Computed values

| crystal | symmetry | system | theory | substitution energy [eV] |
|---|---|---|---|---|
| lithium sulfide (Li$_{2}$S) | Immm | phosphorus-for-sulfur substitution, doped at 1 in 8, biaxially strained by +3.6% in the (110) plane | PBEsol | 3.7 |